tetragonal Zr<sub>2</sub>FeZn (P4/mmm)
functional: PBEsol
net spin moment: 0.10 Bohr magnetons per atom

orthorhombic Hf<sub>3</sub>SnN (Cmcm)
functional: r²SCAN
average volume per atom: 17.5 Å^3/atom

cubic LaAu<sub>4</sub>In (F-43m)
functional: PBEsol
average volume per atom: 20.6 Å^3/atom

B1 burnt lime
functional: PBEsol
electron effective mass m*: 0.55 mₑ
measured: CaO (phase not stated): electron mass 0.68 m_e (700 to 800 K, polaron, Hall mobility)

cubic ordered Zr<sub>0.5</sub>Ti<sub>0.5</sub>Co<sub>2</sub> (F-43m)
functional: PBEsol
Voigt-Reuss-Hill Poisson ratio ν<sub>VRH</sub>: 0.291
isotropic aggregate V<sub>P</sub>: 6.579 km s⁻¹
v<sub>t</sub> (polycrystal): 3.573 km s⁻¹
Debye temperature derived from elastic moduli: 512.2 K

InSe (Pnnm)
functional: PBEsol
remark: doubtful: it relaxed to a cell whose proportions differ from the given one's by over 8%
hole effective mass m<sub>h</sub>* harmonically averaged over directions: 0.229 mₑ
median optical transition energy E<sub>med</sub>: 2.945 eV
measured: InSe (γ, R3m): hole mass 0.73 m_e (in the basal plane, photoluminescence)

trigonal MgYCuAsP (P3m1), superlattice with a 1 + 1 repeat
functional: PBEsol
average volume per atom: 19.2 Å^3/atom

tetragonal Ag<sub>3</sub>In (I4/mmm)
functional: mBEEF
mean density of states in a window of roughly ±0.4 eV centred on E<sub>F</sub>: 0.277 states/eV per atom

orthorhombic ordered Ba<sub>0.5</sub>Sr<sub>0.5</sub>AuP (Pmm2), superlattice with a 2 + 2 repeat
functional: optPBE-vdW
remark: doubtful: it includes the strain energy of another functional's geometry
formation energy from the elements: -0.88 eV per atom

monoclinic ordered ZrTe<sub>0.25</sub>S<sub>0.25</sub>Se<sub>1.5</sub> (Pm)
functional: r2SCAN+D3(BJ)
formation energy from the elements: -1.54 eV per atom

monoclinic ordered Hf<sub>0.5</sub>Ti<sub>0.5</sub>Te<sub>2</sub> (P2/m)
functional: rev-vdW-DF2
mean density of states in a window of roughly ±0.4 eV centred on E<sub>F</sub>: 0.455 states/eV per atom

monoclinic ordered TiMoS<sub>2.5</sub>Se<sub>1.5</sub> (Cm)
functional: GAM
remark: doubtful: it includes the strain energy of another functional's geometry
formation energy from the elements: -0.45 eV per atom